DFT results

With r2SCAN+rVV10, we obtain for C16H20CaO12P2 (#2) (remark: without LO-TO splitting) a top zone-centre optical mode of 3548 1/cm.

Calculations on Zn(NO3)2·2H2O (#14) with r2SCAN+rVV10 (remark: without LO-TO splitting) yield a top zone-centre optical mode of 3626 1/cm.

Calculations on orthorhombic OsF6 with r2SCAN+rVV10 (remark: without LO-TO splitting) yield a top zone-centre optical mode of 746 1/cm.

With r2SCAN+U, we obtain for Mn2Ge3O8 (#12) (remark: without LO-TO splitting) a top zone-centre optical mode of 727 1/cm.

Calculations on ordered MgSe0.5S0.5 (#166) with r2SCAN meta-GGA (remark: without LO-TO splitting) yield a top zone-centre optical mode of 350 1/cm.

Calculations on K2BeF4 (#62) with r2SCAN meta-GGA (remark: without LO-TO splitting) yield a top zone-centre optical mode of 877 1/cm.

With r2SCAN meta-GGA, we obtain for SrY2PtO5 (#127) (remark: has imaginary modes; without LO-TO splitting) a top zone-centre optical mode of 770 1/cm.

Calculations on Heusler Ni2TiIn with r2SCAN meta-GGA (remark: without LO-TO splitting) yield a top zone-centre optical mode of 226 1/cm.